SG4 run on HfTiSnS6 (hafnium titanium tin sulfide), neutral Ti-on-Hf antisite defect in a sheet, 36 atoms per supercell (remark: doubtful) finished: electron affinity = 5.80 eV
PET-OMat-S (machine-learned potential) run on intermetallic HfTa4Nb5 [P4/mmm] finished: bulk modulus = 158 GPa
BEEF-vdW run on HfSe5 (hafnium selenide) [Cmcm], isolated sheet, number of layers: 1 finished: work function = 5.30 eV
hybrid DFT (HSE06) run on Ga2AlP3 (gallium aluminum phosphide) [Cc], (010) slab, film thickness 11.6 Å finished: surface energy = 0.95 J/m2
hybrid DFT (HSE06) run on Cs2AgCl7 (cesium silver chloride) [C2/m], neutral Cl vacancy (4-fold site), 30 atoms per supercell finished: net spin moment of the cell = 1 μB
DFT (r2SCAN) run on Al2 In2 N1 P3 [Pmm2], neutral In-on-Al antisite defect, 32 atoms per supercell finished: calculated widest gap near the Fermi level = 0.443 eV, calculated gap between filled and empty levels = 0.443 eV
hybrid DFT (HSE06) run on Mg1 Pb4 S4 Se1 [C2/m], (100) slab, film thickness 11.8 Å finished: calculated band gap = 1.80 eV
vdW-DF-cx run on intermetallic Hf2RuAl3 [P63/mmc], (10-10) slab, film thickness 13.6 Å finished: work function = 3.50 eV
hybrid DFT (HSE06) run on In2GaAl3N6 (indium gallium aluminum nitride) [R3], neutral N vacancy (site 1 of 4), vs. pure elements, 48 atoms/cell (remark: doubtful: it includes the strain energy of another functional's geometry) finished: formation energy = 4.47 eV
DFT (PBEsol) run on Sr2ZnSb2 (strontium zinc antimonide) [Cmc21], (100) slab, film thickness 9.2 Å finished: electron affinity = 3.09 eV
PBEsol+D3(BJ) run on cadmium(II) telluride [Pnma], (010) slab, film thickness 9.5 Å (remark: doubtful: it includes the strain energy of another functional's geometry) finished: surface energy = 0.41 J/m2
DFT (PBEsol) run on Rh1 S1 Sb1 [P213], (001) slab, film thickness 12.0 Å finished: surface energy = 1.15 J/m2
DFT (LDA) run on intermetallic CaY2Au3 [P4/mmm] finished: density of states within about 0.4 eV of the Fermi level = 0.630 states/eV per atom
rMS-RPBEl run on intermetallic ScHf2Ir9 [P4/mmm] finished: density of states within about 0.4 eV of the Fermi level = 0.847 states/eV per atom
HSE06+D3(BJ) run on gamma-indium(II) selenide, Se-site Mg (site 2 of 2), 1/14 substitution finished: calculated widest gap near the Fermi level = 0.625 eV, calculated gap between filled and empty levels = 0.000 eV; vs observed: undoped InSe (γ, R3m): band gap = 1.25 eV (single crystal, 298 K, PL peak energy, exfoliated multilayer flake about 20 nm thick, photoluminescence)
DFT (r2SCAN) run on MoP2 [Cmc21], Pt substituting for Mo, 1 in 12 finished: lattice constant a = 3.174 Å, lattice constant b = 11.22 Å, lattice constant c = 5.012 Å, mean distance from the doped site to its 7 nearest neighbours = 2.560 Å, change in volume per atom = 0.810 %
PET-MAD-S 1.6 (machine-learned potential) run on Al4GaB7P12 [Cm], close pair finished: interaction energy of the pair (negative for attraction) = -0.474 eV
hybrid DFT (HSE06) run on ordered Sn0.25Ge0.75Se0.875Te0.125 [Pm], neutral Ge vacancy (site 6 of 6), 32 atoms per supercell finished: calculated widest gap near the Fermi level = 0.794 eV, calculated gap between filled and empty levels = 0.000 eV
hybrid DFT (HSE06) run on InAl3P2As2 [R3m] finished: calculated widest gap near the Fermi level = 1.985 eV, calculated gap between filled and empty levels = 1.985 eV
DFT (PBEsol) run on ordered Mg0.5Hg0.5Se [C2/c] finished: lattice constant a = 6.977 Å, lattice constant b = 4.246 Å, lattice constant c = 13.24 Å, density = 6.518 g/cm³, mean distance to the nearest neighbour = 2.526 Å, mean distance from Mg to its 4 nearest neighbours = 2.630 Å
DFT (LDA) run on CaMg5Se6 (calcium magnesium selenide) [C2/m] finished: mean electron effective mass = 0.34 m_e
HISS run on Hf10Ga6C (hafnium gallium carbide) [P-31m], (11-20) slab, film thickness 7.9 Å finished: calculated band gap = 0.00 eV
DFT (PBEsol) run on ordered Cs0.5Rb0.5S [Imm2] finished: bulk modulus = 15 GPa
rSCAN run on ScPd7Ga2 [I4/mmm] finished: density of states within about 0.4 eV of the Fermi level = 0.220 states/eV per atom
hybrid DFT (HSE06) run on intermetallic Fe3PtPdNi3 [P4mm], neutral Pt-on-Pd antisite defect, 32 atoms per supercell finished: density of states within about 0.4 eV of the Fermi level = 0.353 states/eV per atom, spin polarisation near the Fermi level = -54.37 %, net spin moment of the cell = 51.19 μB, largest spin moment on one atom = 3.495 μB
DFT (PBEsol) run on ThCuPO [P4/nmm], (100) surface, 11.6 Å film finished: surface energy = 1.57 J/m2
hybrid DFT (HSE06) run on YbAu2Si2 (ytterbium gold silicide) [I4/mmm], (100) slab, film thickness 10.6 Å (remark: doubtful: it includes the strain energy of another functional's geometry) finished: surface energy = 1.06 J/m2
SOGGA run on intermetallic Sc3TiFe8 [R3m] (remark: doubtful) finished: density of states within about 0.4 eV of the Fermi level = 0.815 states/eV per atom, spin polarisation near the Fermi level = 5.03 %, largest spin moment on one atom = 1.911 μB
PET-OMat-S (machine-learned potential) run on ordered Hf2Mo0.75W0.25Pb [I4/mmm] (remark: doubtful: it relaxed to a cell whose proportions differ from the given one's by over 8%) finished: shear modulus (Hill average) = 37.06 GPa, Young's modulus (Hill average) = 98.53 GPa, highest zone-centre vibration of the computed cell = 196.9 cm⁻¹, energy of mixing from Hf2MoPb and Hf2WPb in the P4/mmm structure = 0.942 meV/atom, Poisson's ratio (Hill average) = 0.329, longitudinal speed of sound in a polycrystal = 3.290 km/s
hybrid DFT (HSE06) run on zircon-type hafnium(IV) silicate, Hf-site vanadium, V doping level: 25% finished: lattice constant a = 6.532 Å, lattice constant c = 5.897 Å, mean distance from the doped site to its 8 nearest neighbours = 2.115 Å, change in volume per atom = -2.811 %
SOGGA run on YbNiGa [Pnma], (001) surface, 11.0 Å film finished: density of states within about 0.2 eV of the Fermi level = 0.594 states/eV per atom
optB88-vdW run on TaNb2O6 (tantalum niobium oxide) [P42/mnm] finished: density of states within about 0.4 eV of the Fermi level = 0.321 states/eV per atom